At the PBEsol+SOC level, Ru substituting for Rh ($\mathrm{Ru_{Rh}}$) in RhInF$_6$ in R$\bar{3}$, #148 (on 1 of 4 sublattice sites) (remark: doubtful) shows a net spin moment of the cell of 0.419 μB, a largest spin moment on one atom of 0.355 μB and a largest orbital moment on one atom, in size of 0.243 μB.

According to HISS, Zr$_3$NO(0001) in R$\bar{3}$, #148 (5.2 Å slab) has a calculated band gap of 0.0 eV.